DFT results

2H-tantalum disulfide (P6_3/mmc) was studied in LDA, where its density of states N(E) averaged over approximately E_F ± 0.2 eV equals 0.770 states/eV per atom.
Within GGA-PBEsol, monoclinic Al5P3As2 (Cm) is found to have a formation energy from the elements of -0.52 eV atom⁻¹.
Within MACE-MPA-0 (machine-learned potential), tetragonal ZnHf (P4/nmm) is found to have an atomic volume of 18.4 Å³/atom.
Within r²SCAN, Cd3ZnTe4 (Pm) is found to have a mean bond length at the Cd site for 4-fold coordination of 2.830 angstrom.
cubic V4GeSn3 (P-43m) was studied in PET-OMat-S (machine-learned potential) (remark: not the ground state), where its formation energy from the elements equals 1.14 eV atom⁻¹.
Within HSE, tetragonal AgPt2Ta (I4/mmm) (lattice parameters set to HfPt2Ag values) is found to have a calculated VBM–CBM gap of 0.00 eV.
Within HSE, rhombohedral Al2YSc2N5 (R3m) (under biaxial strain of -1.5% in the (0001) plane) (remark: without LO-TO splitting) is found to have an ω_max(Γ) of 757 cm⁻¹.
tetragonal HfSi3C4 (P-4m2) was studied in TASK, where its average electron effective mass equals 0.34 m_e.
MgAg4Zn2Ga (P4/mmm) was studied in r2SCAN+SOC, where its formation energy from the elements equals -0.05 eV atom⁻¹.
Within PBEsol+DMFT, Sc2RuAgC (P4/mmm) is found to have a maximum PM-phase persistent d-shell moment of 0.063 Bohr magnetons, a largest instantaneous d-shell moment m_inst of 1.500 Bohr magnetons and a m*/m_band of 1.042.
Within GGA-PBEsol, monoclinic Cd5S4Se (Cm) (remark: without LO-TO splitting) is found to have an ω_max(Γ) of 291 cm⁻¹.
Within SCAN0, orthorhombic magnesium orthosilicate (Mg2SiO4) (Imma) is found to have a calculated lowest direct band-gap energy E_dir of 7.084 eV. In the lab, Mg2SiO4 (forsterite, Pnma) shows a band gap of 8.8 eV.